Calculated properties

Task: estimate the r2SCAN meta-GGA result for Ni at a Σ = 7 (0001) twist boundary in hcp Ru (substituting on the most compressed Ru site, one solute atom per 1.33 nm²) (remark: this method missed its lab check).
Answer: E_seg vs. substitutional solute in bulk Ru (E_seg < 0: segregation favored) -0.14 eV

Task: estimate the r2SCAN meta-GGA result for Cr at the coincidence interface of Ru(0001) with Ti-terminated TiN(111) (substituting on the most compressed Ru site, one solute atom per 1.01 nm², matched at 16:13 surface cells, rotated by 13.9°, TiN strained by 0.3% and 0.3%) (remark: not checked against measurements; an idealized interface, with no sites tried inside the TiN).
Answer: E_seg vs. substitutional solute in bulk Ru (E_seg < 0: segregation favored) -0.09 eV